Calculated properties

When Pb3SSeTe(010) surface (space group Imm2, no. 44) (thickness t = 6.3 Å) is calculated with HSE06@PBE, the electron affinity is 3.04 eV.
When AlVC2(11-20) surface (space group P6_3mc, no. 186) (thickness t = 8.2 Å) is calculated with GGA-PBEsol, the electron affinity is 4.13 eV.
When a sheet of Ba2ZrSnP2Cl2 is calculated with HSE (remark: doubtful), the electron affinity is 2.87 eV.
We ran GGA-PBE on In2GaAlP4(11-20) surface (space group P3m1, no. 156) (thickness t = 8.1 Å) and found that its electron affinity is 3.76 eV.
We ran HSEsol on the (11-20) surface of InAlAs2 (space group P3m1) (6.2 Å film) and found that its electron affinity is 4.25 eV.
When the (010) surface of Cu2InAlO4 (space group C2/m) (4.6 Å film) is calculated with GGA-PBEsol, the electron affinity is 4.33 eV.
We ran r2SCAN+D3(BJ) on a 2D sheet of ordered WS0.25Se1.75 (space group Cm, no. 8) (2 ML) (remark: doubtful) and found that its electron affinity is 3.60 eV.
We ran vdW-DF2 on a (110)-oriented film of ordered Sc0.5In0.5N (approximately 9 Å thick, {100} in cubic notation) and found that its electron affinity is 3.96 eV.
When the (11-20) surface of Al2AsBi (space group R3m) (4.2 Å film) is calculated with GGA-PBEsol, the electron affinity is 3.63 eV.
When ordered Sn0.25Ge0.75(11-20) surface (space group P3m1, no. 156) (hydrogen-terminated film, 10.4 Å thick) is calculated with GGA-PBE, the electron affinity is 3.61 eV.
When the (11-20) surface of YAlO3 (space group R-3c) (10.5 Å film) is calculated with r²SCAN, the electron affinity is 2.05 eV.
When löllingite-type RuAs2(010) surface (thickness t = 12.3 Å) is calculated with GGA-PBE, the electron affinity is 4.71 eV.
When a 2D sheet of 2H-WTe2 (space group P6_3/mmc, no. 194) (2 ML) is calculated with LDA, the electron affinity is 3.89 eV.
When Ta2O5(010) surface (space group Pmmn, no. 59) (thickness t = 13.1 Å) is calculated with GGA-PBEsol, the electron affinity is 4.67 eV. Measurements on Ta2O5 (phase not stated) find an electron affinity of 3.3 eV.
We ran PBEsol+U on TaVO5(001) surface (space group P2_1/m, no. 11) (thickness t = 12.4 Å) and found that its electron affinity is 5.06 eV.
When In2GaAs3(100) surface (space group I-4m2, no. 119) (thickness t = 8.3 Å) is calculated with LAK, the electron affinity is 3.78 eV.
When 3C-GaP(110) surface (thickness t = 7.7 Å) is calculated with GGA-PBE, the electron affinity is 4.15 eV. In experiments on it, the electron affinity is 3.45 eV (single crystal, (110) face, cleaved surface, approximate preliminary value, photoemission).
When α-quartz-type BeF2(0001) surface (thickness t = 12.2 Å) is calculated with GGA-PBE, the electron affinity is 2.10 eV.
We ran GGA-PBEsol on FeF2(001) surface (space group P4_2/mnm, no. 136) (thickness t = 5.6 Å) (remark: not the ground state) and found that its electron affinity is 4.34 eV.
We ran GGA-PBE on a (101)-oriented film of LiMgN (approximately 12 Å thick, with Cu on the outermost Li sites) and found that its electron affinity is 2.24 eV.
We ran r2SCAN+D3(BJ) on bcc Hg(001) surface (thickness t = 3.8 Å) and found that its electron affinity is 3.29 eV.
When Cs2O(11-20) surface (space group R-3m, no. 166) (thickness t = 8.5 Å) is calculated with GGA-PBE, the electron affinity is 1.42 eV. When Cs2O (R-3m) is measured, the electron affinity is 0.6 eV (approximate).
When the (001) surface of α-cristobalite SiO2 (space group P41212) (5.3 Å film) is calculated with GGA-PBEsol, the electron affinity is 4.43 eV. When SiO2 (amorphous) is measured, the electron affinity is 0.9 eV (298 K).
When norsethite BaMgC2O6(11-20) surface (space group R-3m, no. 166) (thickness t = 5.0 Å) is calculated with PBE0@PBE, the electron affinity is 1.73 eV.